DFT results

r2SCAN predicts that gadolinium indate (GdInO3) (P6_3cm, hexagonal) has a field gradient Vzz (In) of -13.6 ×10²¹ V/m², a field gradient's asymmetry (In) of 0.04, a quadrupole coupling size (In) of 254 MHz and a highest NQR line (In) of 42.3 MHz.

r2SCAN predicts that BaCuIn4 (Pmma, orthorhombic) has a volume of 27 Å³/atom.

r²SCAN+rVV10 predicts that Sn2SBrCl (P2/c, monoclinic) has a volume of 30 Å³/atom.

r2SCAN gives TiV2Ni (P4mm) a wavelength (dip in reflectance) of 440 nm and a reflectance (dip in reflectance) of 53 %.